First-principles data

Task: estimate the r2SCAN+rVV10 result for the etch step (*O)SiF3 + CHF3(g) → *OCHF2 + SiF4(g) (CHF3 breaking the last Si-O back bond; once the site has reacted with 2 HF) on α-cristobalite SiO2(101) with 4.9 single silanols per nm² (1.63 nm² cell) (remark: not checked against measurements).
Answer: initial-state adsorption energy Ead (negative for binding) -0.39 eV, ΔE_rxn with reactants and products at infinite separation -0.03 eV, ΔE_rxn (separated reactants → separated products, best site found) -0.09 eV, reaction energy from separated reactants to adsorbed products -0.55 eV and energy required to desorb the volatile reaction product 0.52 eV

Task: estimate the r2SCAN+rVV10 result for the reaction Si-H* + Ti(NMe2)4 → Si-Ti(NMe2)3* + HNMe2 (ligand exchange on a hydrogen-ended surface) on Si(100)-(2×1), with one H on each dimer atom (1.18 nm² cell) (remark: not checked against measurements).
Answer: pre-reaction adsorption energy, negative when bound -0.63 eV, energy of the separated products relative to the separated reactants -0.09 eV, reaction energy from separated reactants to adsorbed products, before desorption -0.33 eV and energy needed to release the adsorbed product into the gas phase 0.24 eV